DFT results

* amorphous indium gallium zinc oxide with an atomic ratio of In:Ga:Zn = 3:1:2, mean spectrum of 8 random O atoms, melt-quench model no. 3, without defects, 1 eV smearing, energy calibration from the experimental ZnO peak position: LAK with a full core hole on r2SCAN geometries (remark: such values missed their lab check; a learned potential made the glass) O K-edge absorption onset at a cross section of 0.25 Mb 531.78 eV, center of gravity of the O K-edge absorption from 528 to 548 eV 538.42 eV, position of the only O K-edge absorption peak 533.7 eV
* zinc-blende boron monophosphide in F-43m, no. 216, As on the P site, neutral charge state: r2SCAN separation between the arsenic atom and each of its 4 nearest boron atoms 2.04 Å, force constant k of the As–B stretch (4 nearest B atoms) 9.6 eV/Å²
* HCN(ads) → CN(ads) + H(ads) on the Cu(111) surface: RPBE//rev-vdW-DF2 transition-state energy referenced to the vapor-phase reactant 1.15 eV
* (001) silicon with HfO2 over an interlayer of SiO2, O atom (bonded to 2 Si at 1.64 to 1.67 Å with an angle of 141°; 3.4 Å from the defect's centre; 1.0 Å into the amorphous SiO2 from the Si/SiO2 interface at the channel's upper face) at a Si dangling bond (backed by three Si) (charge 0; spin moment 1 μB; 0.6 Å into the Si from the Si/SiO2 interface at the channel's upper face) in a stack: HSE06 (remark: one small model of the interface) net charge on O from ground-state IAO population analysis -0.90 e
* the reaction WBr2* → WBr* + Br* on Si-terminated tetragonal WSi2(112): r2SCAN+rVV10//rev-vdW-DF2 (remark: this method puts whole depositions too far uphill) energy change of the surface reaction, each species adsorbed on its own -0.30 eV
* diamond cubic Si in Fd-3m, interstitial Ta: HSE06 (remark: a lower state may be missing; a charge may not be stable; this method missed its lab check on levels) photoluminescence linewidth at 300 K for recombination of a conduction-band electron with the defect in charge state +1 0.20 eV
* bare AlN(10-10), band of the Si-N stretch of N bonded to three Al and Si (mixed with the skeletal bend at Al bonded to four N; one mode per cell) at the reacting site after the step SiMe3(NMe2) → SiMe3* + NMe2*, lateral cell size 0.9 nm²: PBEsol (remark: the product may have lower forms) bond length averaged over the stretching bonds 1.788 Å
* amorphous HfO2 with 6.7 OH per nm², (cyclopentadienyl)tris(dimethylamido)hafnium adsorbed on a full inhibitor layer of butylphosphonic acid (bound by BuPO3H2 + OH* → PC4H10O3* + H2O; 3.3 per nm²), less one molecule per cell,, 1.19 nm² cell: transition-state theory on optB88-vdW//r2SCAN+rVV10 (remark: not checked against measurements; one patch of a glass that a learned potential made; with estimated vibrations) Arrhenius activation energy of molecular desorption at 250 °C 1.38 eV, 150 °C rate constant for desorption as the intact molecule, as log10(k/s⁻¹) 2.6, 250 °C rate constant for desorption as the intact molecule, as log10(k/s⁻¹) 5.8, 350 °C rate constant for desorption as the intact molecule, as log10(k/s⁻¹) 7.9
* adsorbed antimony cluster of 2 atoms on clean distorted cubic TaN(100), lowest-energy structure found, unreacted with the surface: RPBE (remark: the same calculation in r2SCAN+rVV10 missed its lab check; a soft, vacancy-free slab, unlike the real crystal) binding energy per atom relative to isolated adatoms (positive = bound) 0.49 eV, single-atom removal energy, referenced to an isolated adatom on the surface 0.99 eV, cohesive energy per atom of the adsorbed cluster, including its bonding to the surface, vs. free atoms (positive = bound) 2.69 eV
* gas-phase dissociative electron attachment e⁻ + As(vinyl) → As⁻ + C2H3: PBE0-D3(BJ)//ωB97X-D3(BJ) (remark: not checked against measurements) thermochemical reaction threshold ΔE(0 K) 2.13 eV
* N vacancy near the pseudomorphic Al0.25Ga0.75N/GaN(0001) interface, 1.6 Å into the Al0.25Ga0.75N from interface 2, the N face, (000-1), of GaN against Al0.25Ga0.75N, at a site bonded to 1 Al + 3 Ga: HISS (remark: one site in one model; the same calculation in HSE06 missed its lab check) effective electron correlation energy, U_eff, of the defect in charge state +2 -0.06 eV, effective electron correlation energy, U_eff, of the defect in charge state +1 2.78 eV, effective electron correlation energy, U_eff, of the defect in charge state 0 0.17 eV
* protolysis of C2H3O2S⁻ in water (C2H3O2S⁻ ⇌ C2H2O2S²⁻ + H⁺), ligand, in any protonation state: thioglycolate: ωB97M-V/SMD//B3LYP-D4 with no outer waters and a literature proton hydration energy (remark: this method missed its lab check; the method's mean absolute error on like measurements is 3.0 log units) −log Ka at 25 °C 18.0, ΔrG⦵(25 °C) 103.0 kJ mol⁻¹
* dititanium nitride (Ti2N) in P42/mnm, no. 136, interstitial Ni diffusion: RPBE on r2SCAN geometries (remark: not checked against measurements) energy barrier for migration parallel to [001] 0.49 eV, barrier to long-range 3D migration 2.63 eV, dissolution energy of Ni at the rate-limiting saddle point (reference: bulk nickel) 2.97 eV
* 2H-moly disulfide, Bi on the Mo site: DD-RSH-CAM (remark: spin-orbit coupling matters here, and is left out; a charge may not be stable; this method missed its lab check) (-1/-2) defect level above the top of the valence band 1.21 eV, (-1/-2) defect level below the bottom of the conduction band 0.25 eV
* CH3N(CH2)CHCHN(CH3)CH3 adsorbed at the Ni-terminated (100) face of δ-Ni2Si, with axes b < a < c: rev-vdW-DF2 (remark: this method missed its lab check) formation energy (gas-phase references: CH4, NH3, H2) 4.80 eV
* isolated slab with 6 metal-atom layers built from bulk P42/nmc Hf0.5Zr0.5O2 in the (101) orientation, indexed on a 3.6 × 3.6 × 5.2 Å cell, Hf and Zr in alternate planes, bare, doped with 2 Y for Hf and 1 O vacancy per 45 Å² cell, dopants in the second cation layer: r2SCAN+rVV10 (remark: not checked against measurements) ΔE_sol (host + bixbyite Y2O3 → doped host + monoclinic HfO2) -0.700 eV per Y, dopant-induced shift in the vacuum-level step ΔE_vac (dopant side minus far side) -1.11 eV